First-principles data

Hg0.933Ti0.067Se (F-43m), random alloy
functional: r²SCAN+rVV10
E_mix: -6.5 meV/atom
alloy interaction parameter: -0.207 eV per shared site
net spin magnetic moment per atom: 0.05 μ_B/atom
volumetric mass density: 7.75 g/cc
excess volume relative to Vegard's law: 0.4 %